Simulation summary

CoPtGeSi [Pmn2₁]
functional: LDA
crystal density: 10.82 g cm⁻³
average nearest-neighbor distance: 2.331 angstrom
length of lattice vector a: 3.471 angstrom
unit-cell parameter b: 5.278 angstrom
c lattice constant: 5.944 angstrom
Pt-site bond length averaged over the 10 nearest neighbours: 2.594 angstrom

Mg₂CuZnO₄ [R3m]
functional: GGA-PBE
crystal density: 5.116 g cm⁻³
average nearest-neighbor distance: 2.130 angstrom
length of lattice vector a: 3.029 angstrom
c lattice constant: 29.60 angstrom
Cu-site bond length averaged over the 6 nearest neighbours: 2.153 angstrom

In₃Au [Fm3̄m]
functional: GGA-PBEsol
crystal density: 9.868 g cm⁻³
average nearest-neighbor distance: 3.093 angstrom
length of lattice vector a: 7.143 angstrom
Au-site bond length averaged over the 8 nearest neighbours: 3.093 angstrom

antimony telluride iodide [P2₁/c]
functional: r²SCAN+D3(BJ)
crystal density: 5.502 g cm⁻³
average nearest-neighbor distance: 2.907 angstrom
length of lattice vector a: 7.516 angstrom
unit-cell parameter b: 8.584 angstrom
c lattice constant: 7.521 angstrom
angle between the a and c axes of the conventional cell: 110.6 degrees
experiment: SbTeI (Pnma): density 5.96 g/cm³ (298 K, X-ray)